Calculated properties

With transition-state theory on r²SCAN+rVV10, we obtain for a single Pt adatom on θ-TaN(0001) where NH fills every position of the next N (remark: this method missed its lab check on barriers; the program warned about an electronic state; the slab's magnetism may be an artefact; an idealized termination; the prefactor is assumed, and may be tenfold off) a hopping rate per path in the easiest direction at 25 °C of 6.6e+08 s⁻¹, a hopping rate per path in the easiest direction at 100 °C of 5.2e+09 s⁻¹, a hopping rate per path in the easiest direction at 250 °C of 5.9e+10 s⁻¹ and a hopping rate per path in the easiest direction at 400 °C of 2.4e+11 s⁻¹.
Calculations on the reaction Al(dmap)I* → AlI* + dmap* on Al-terminated Ni2Al3(10-11) (dmap: 1-dimethylamino-2-propoxide) with harmonic transition-state theory on rev-vdW-DF2 (remark: this method missed its lab check on barriers; DFT didn't follow the whole path) yield a log10 of the forward rate constant in s⁻¹ at 200 °C of 3.6, a log10 of the forward rate constant in s⁻¹ at 300 °C of 5.2, a log10 of the forward rate constant in s⁻¹ at 400 °C of 6.4 and a 300 °C reverse rate constant per site at unit coverages, log10(k/s⁻¹) of 5.4.
Calculations on the reaction HBr(g) → Br(surface) + 1/2 H2(g) on pristine CoSi2(111) slab with Si-Co-Si trilayer termination after Br adsorption at 12.8 per nm² (1.10 nm² surface cell) with r²SCAN+rVV10 (remark: not checked against measurements; a rebuilt layer, which a real surface needn't reach) yield an average reaction energy from zero to this coverage of -0.96 eV.
Calculations on the band of the antisymmetric W-O stretch of O bonded to Ga and W (mixed with the Ga-O stretch of O bonded to Ga and W; one mode per cell) at the reacting site after the step O-H* + O-WF5* → (O)2WF4* + HF (earlier: WF6 binds at O-H and loses F as HF) on a-InGaZnO4 terminated by OH at an areal density of 6.9 nm⁻² (cell area 1.2 nm²) with PBEsol (remark: not checked against measurements; one small patch, and a learned potential made the glass; the product may have lower forms) yield an IR intensity per cell with the field normal to the surface of 7.8 km/mol.
With LDA, we obtain for Pca2₁ Hf0.5Zr0.5O2 with 3.12% Mg on cation sites, compensated by vacancies on 1.56% of O sites (biaxially strained (+3%) (001) film, single Zr16Hf15MgO63 SQS, coherent polarization reversal by exchange of the polar and nonpolar spacer layers) (remark: not checked against measurements) an energy of the switched state relative to the initial state, with the dopant sites unchanged of 10.2 meV per formula unit and a Ps along c (ΔP/2) of 43.0 μC cm⁻².
Calculations on the reaction CH3CH2OH* → CH3CHOH* + H* on Mo(110) precovered with 2.9 (CH3)3CN per nm² (1.75 nm² cell) with optB88-vdW//rev-vdW-DF2 (remark: the same calculation in rev-vdW-DF2 missed its lab check on clean surfaces' barriers; any barrier to entering the layer is left out) yield a transition-state level on the energy profile, with the gas-phase reactant as zero of 0.11 eV.
With r2SCAN, we obtain for the boron interstitial in ordered AlSb0.125As0.875 (F-43m, #216) (ordered phase of the alloy) a nearest-neighbor B-Al distance (charge state +1) of 2.07 Å, a nearest-neighbor B-Al distance (charge state 0) of 2.10 Å and a nearest-neighbor B-Al distance (charge state -1) of 2.07 Å.
Calculations on (001)-oriented polar orthorhombic Hf0.5Zr0.5O2 (space group Pca2_1) between short-circuited (110)-oriented molybdenum electrodes (8 cation planes thick, ordered alloy, bcc Mo strained to fit the film, abrupt single-domain model, polarization counted from cubic fluorite, with Sr in place of all the outermost cations and 1 O removed for each outermost cation at its top interface, polarized away from the top interface) with PBEsol with a finer k-mesh on r²SCAN+rVV10 geometries (remark: the same calculation in HSE06 missed its lab check) yield an n-type SBH (polarization away from the interface) of 1.96 eV, an electron barrier Φe at the interface with positive bound polarization charge of 1.29 eV, an EF − EV at the interface that the polarisation points away from of 2.08 eV and a hole Schottky barrier height with polarization pointing toward the interface of 2.75 eV.
Calculations on the gas-phase abstraction reaction of Hf(CH3O)4 with NH2 to give Hf(CH3O)3(HCHO) and NH3 with transition-state theory with Eckart tunneling on r²SCAN-D4//ωB97X-D3(BJ) (remark: not checked against measurements; overstated, as the saddle lies below the reactants) yield a common logarithm of the high-pressure limiting rate coefficient in cm³ molecule⁻¹ s⁻¹ at 100 °C of -9.3, a common logarithm of the high-pressure limiting rate coefficient in cm³ molecule⁻¹ s⁻¹ at 200 °C of -9.7, a common logarithm of the high-pressure limiting rate coefficient in cm³ molecule⁻¹ s⁻¹ at 300 °C of -10.2 and a common logarithm of the high-pressure limiting rate coefficient in cm³ molecule⁻¹ s⁻¹ at 400 °C of -10.5.
With r²SCAN+rVV10, we obtain for a P adatom on Rh(111) (remark: this method missed its lab check on barriers; the slab's magnetism may be an artefact) a minimum activation energy for surface diffusion by hopping of 0.465 eV.
Calculations on the reaction La* + 3 F* + 2 CH3SH(g) → La vacancy + LaF(SCH3)2(g) + 2 HF(g) at a top La atom (originally bonded to 9 F) on LaF3(0001) slab (1.33 nm² surface cell) with HSE06-D3(BJ)//r²SCAN+rVV10 (remark: r2SCAN+rVV10 missed its lab check on which materials etch) yield an overall reaction energy, normalized per atom removed of 7.54 eV.
Calculations on gaseous AsI3 (name: arsenic triiodide) with binary-encounter-Bethe (BEB) theory on G0W0 levels//ωB97X-D3(BJ) (remark: not checked against measurements) yield a position of the maximum in the electron ionisation cross-section of 52 eV.
Calculations on the transition state in the aqueous oxidation of the Si-H bond of SiH(SiH3)2-H (a cluster model of silicon) by HOCl (3 further explicit waters, etchant at 1 mol/L, one-step oxidation; at this point: Si-O forms, H-O forms, Si-H breaks, O-Cl breaks and H transfer) with B3LYP-D4/C-PCM yield a d(Si–H) for the bond to the leaving group of 1.572 Å, an unsigned wavenumber of the imaginary mode of 457 cm-1, a length of the forming Si–O bond of 1.801 Å and a ∠(forming bond, bond to LG) of 63 °.
With r2SCAN, we obtain for vacancy-assisted iridium migration in RuTi (Pm-3m, #221) (substitutional on the Ru site, paired with V_Ru) (remark: this method missed its lab check; an upper bound) an activation energy of diffusion at a fixed vacancy concentration of 4.75 eV.
Calculations on Nb on Hf's site next to interstitial O in monoclinic HfO2 (P21/c) (charge 0, spin 1/2, about C1 symmetry) with r²SCAN on HSE06 geometries (remark: this charge is never the stable one) yield a total spin population on the Hf atoms of -0.04 electrons, a total spin population on the Nb atoms of 0.00 electrons and a total spin population on the O atoms of 1.04 electrons.
With TASK on r²SCAN geometries, we obtain for ZnO (P63mc) with Bi on 1.39% of the Zn sites (5.9×10²⁰ cm⁻³) (periodic array of neutral dopants, at the undoped r2SCAN lattice, no spin-orbit coupling) (remark: the same calculation in HSE06 missed its lab check) a calculated change in Eg on adding as many electrons to the undoped host in jellium of -0.029 eV, an increase in the optical gap ΔEg,opt (undoped host, equal electron density in jellium) of 0.857 eV, a conductivity effective mass of the undoped host with an equal electron concentration in jellium of 0.397 m_e and an unscreened plasma energy Ep of the undoped host with an equal conduction-electron density on a uniform positive background of 1.43 eV.